Simulation summary

According to r²SCAN, Ag2MgSiTeSe3 (Cm) has a formation energy of -0.53 eV/atom.
At the r²SCAN+rVV10 level, Pd2SeS (P-4, no. 81) shows a volume of 18.4 Å3/atom.
According to r²SCAN, with independent particles, TaNiAl (Amm2, no. 38) has a 365 nm k value of the film of 2.51 and a thin-film refractive index (n) at λ = 365 nm of 2.52.
At the HSE level, Ba2Cu2O3 (C2/m, no. 12) shows a theoretical band-gap energy of 3.50 eV.
At the HSE level, ZnP (Pbca, no. 61) shows a theoretical minimum vertical gap between the valence and conduction bands of 1.82 eV.
At the r²SCAN+rVV10 level, Nd3MnBi5 (P63/mcm) shows a formation energy of -0.74 eV/atom.
At the r²SCAN level, WRu4Ga3 (Im-3m, no. 229) shows an incompressibility of 257 GPa.
At the r²SCAN+rVV10 level, the (20-1) surface plane of α-CF4 shows a surface energy per unit area of 0.10 J/m².
According to Boltzmann equation in the hybrid HSE06, LaTeCl (P4/nmm, no. 129) has a relative coherence contribution to the lattice thermal conductivity at 300 K (BTE, HSE06) of 3.39 %, a lattice thermal conductivity anisotropy ratio κ_max/κ_min at 300 K (BTE, HSE06) of 1.29, a LTC in the most thermally resistive direction at 300 K from the phonon Boltzmann equation at the HSE06 level of 2.78 W/m·K, a HSE06 mean relative line width of the phonon modes at 300 K from the Peierls-Boltzmann equation of 2.00 %, a direction-averaged lattice thermal conductivity κ_lat at 300 K from the HSE06 phonon BTE of 3.33 W/m·K and a κ_l,avg (HSE06, T = 300 K, grain size 20 nm) of 1.98 W/m·K.
At the r²SCAN level, the (100) surface plane of L12 Cu3Ag shows a surface energy per unit area of 1.42 J/m².
At the r²SCAN level, Sc3GeN2 (P-3m1, no. 164) (temperature: 300) (remark: without scattering by electrons; metallic, and in good metals electrons carry most of the heat; the lattice part leaves out scattering by electrons, so may be too high) shows a largest eigenvalue of κ_lat (r2SCAN, phonon BTE, T = 300 K) of 5.86 W/m·K, a κ_L (avg., isotopically pure, 300 K, r2SCAN-BTE) of 5.48 W/m·K, a κ_L along a at 300 K (BTE, r2SCAN) of 5.86 W/m·K, a lattice thermal conductivity along the b axis at 300 K (BTE, r2SCAN) of 5.86 W/m·K and a κ_ph ∥ c (300 K, BTE, r2SCAN) of 4.44 W/m·K.
According to HSE, pyrite-type CdSe2 (Pa-3, no. 205) has a theoretical minimum vertical gap between the valence and conduction bands of 1.72 eV and a theoretical E_g (with SOC) of 1.47 eV.
At the vdW-DF-cx level, MoSn2 (P6_222, no. 180) shows a volume of 20.5 Å3/atom.
At the r²SCAN, Reuss's bound at 300 K level, MgCoNi (Amm2, no. 38) shows a B_R (300 K, r2SCAN) of 119.6 GPa.
According to r²SCAN's bands fitted to HSE06's (without spin-orbit coupling), Ca6Sn2NF (Fm-3m, no. 225) (temperature: 600, bands: hse06, doping: 19) has a HSE06 energy gap E_g of the underlying band structure (overlap taken as negative) of 0.61 eV.
According to HSE, Ho2SnI2 (P-3m1, no. 164) (remark: 4f levels left out) has a theoretical minimum vertical gap between the valence and conduction bands of 0.79 eV and a theoretical E_g (with SOC) of 0.06 eV.
According to r²SCAN, Rb3MnH5 (I4/mcm, no. 140) has a modulus of rigidity (G) of 10 GPa and a Young's modulus of 25 GPa.
At the Boltzmann equation in r²SCAN+U level, Ca6AlCr3Si6O24 (C2/c, no. 15) (remark: without scattering by spins) shows a ratio of maximum to minimum directional lattice thermal conductivity at 300 K from the Boltzmann transport equation with r2SCAN+U of 1.09, a minimum over directions of the lattice thermal conductivity κ_l at 300 K from Boltzmann transport using r2SCAN with a Hubbard U correction of 9.06 W/m·K and an isotropically averaged lattice contribution to the thermal conductivity at 300 K (DFT+U, r2SCAN functional) of 9.42 W/m·K.
At the r²SCAN level, SrGe(BO3)2 (R-3, no. 148) shows a crystal density of 4.26 g/cm^3, an energy relative to competing phases of 14 meV atom⁻¹ and an E_coh per atom of 6.10 eV/atom.
At the a photodiode's simulation (drift-diffusion, with HSE06's gap and AMSET on r²SCAN's bands) level, double perovskite La2MgSnO6 shows a bandwidth-efficiency product of 0.00 GHz and a quantum efficiency under 213 nm illumination of 0.00 %.
At the r²SCAN+rVV10 level, ZnSb2O4 (P42/mbc) shows a magnetic moment of 0.00 μB per atom.
At the r²SCAN level, the (110) surface plane of inverse spinel Mg2SnO4 (Imma, no. 74) shows a surface energy per unit area of 1.37 J/m².
According to r²SCAN, Ca3Ni4As4 (Immm, no. 71) has a width of the photon-energy range with indefinite permittivity of 0.00 eV, a C* of 5, a L* value of 72, a CIELAB a* of 3, a CIELAB b* of 4 and a minimum plasma energy over polarizations of 3.17 eV.
According to r²SCAN, the (310) surface plane of Cu5Sn (C2/m, no. 12) has a work function φ of 4.67 eV.